Sr2ScIn3O8 (space group R-3m)
functional: DFT-r2SCAN
heat of formation: -2.52 eV/atom

CoCu₃ (space group No. 63), spins 90° spiral
functional: DFT-PBEsol
D(E) averaged from about 0.4 eV below to about 0.4 eV above EF: 0.896 states/eV per atom
maximum local spin moment: 1.307 Bohr magnetons
energy relative to the state initialized with parallel spins: 121.7 meV per Co atom

ordered Zr₀.₅Ti₀.₅N (space group No. 5), -4.5% biaxial strain in the (010) plane
functional: DFT-r2SCAN
D(E) averaged from about 0.4 eV below to about 0.4 eV above EF: 0.358 states/eV per atom
energy relative to the unstrained structure: 82.44 meV/atom
mean biaxial stress (tension positive): -28.98 GPa

Pb2STe (space group C2/m)
functional: SevenNet-l3i5 (machine-learned potential)
polycrystalline shear modulus in the Voigt-Reuss-Hill approximation: 20.31 GPa
isotropic Young's modulus in the Voigt–Reuss–Hill (VRH) scheme: 52.41 GPa
energy difference ΔE with respect to the P4/mmm phase: -51.89 meV/atom
Poisson's ratio (Voigt–Reuss–Hill average): 0.290
polycrystalline longitudinal sound velocity: 2.986 km/s
transverse wave speed cT in a polycrystalline solid: 1.623 km/s

Hf₂NbMo₃ (space group No. 166), +2% biaxial strain in the (0001) plane, other dimensions held
functional: MVS
D(E) averaged from about 0.2 eV below to about 0.2 eV above EF: 0.548 states/eV per atom

RbYIn₂I₆ (space group No. 146)
functional: SevenNet-l3i5 (machine-learned potential)
remark: doubtful: it relaxed to a cell whose proportions differ from the given one's by over 8%
polycrystalline shear modulus in the Voigt-Reuss-Hill approximation: 1.89 GPa
isotropic Young's modulus in the Voigt–Reuss–Hill (VRH) scheme: 5.04 GPa
elastic stiffness coefficient c11: 7.04 GPa
elastic stiffness coefficient c12: 3.86 GPa
elastic stiffness coefficient c13: 4.16 GPa
elastic stiffness coefficient c33: 6.15 GPa

C₇H₉N (space group No. 43), at 1 GPa
functional: HSE06+D3
calculated lowest direct bandgap: 5.308 eV

V3Cu (space group Cmmm)
functional: DFT-r2SCAN
incompressibility: 185 GPa

Y3Zn2Ga (space group P-3m1), +2.4% biaxial strain in the (0001) plane, other dimensions held
functional: DFT-PBEsol
D(E) averaged from about 0.2 eV below to about 0.2 eV above EF: 0.916 states/eV per atom
energy relative to the unstrained structure: 13.10 meV/atom
mean biaxial stress (tension positive): 3.756 GPa

ordered Sn₀.₇₅Ge₀.₂₅Te (space group No. 13), -1.5% uniaxial strain along [001]
functional: DFT-PBEsol
calculated band-gap energy: 0.00 eV

RbMgCuTe₂ (space group No. 119)
functional: DFT-PBEsol
volume: 28.9 A^3/atom

Sr₂CN₂H₂ (space group No. 164)
functional: GLLB-SC
conduction-band effective mass: 0.89 m_e